Calculated properties

DFT (PBEsol) gives Rb2LiIrI6 (P-3m1) a V/N of 37.4 Å^3/atom.
r2SCAN meta-GGA gives NiTe₂ (No. 205) (remark: doubtful: the k-mesh, or the interpolation on it, may be too coarse) an average linear CTE at 300 K of 16.99 ppm/°C and a thermodynamic Grüneisen parameter γth at 300 K of 2.175.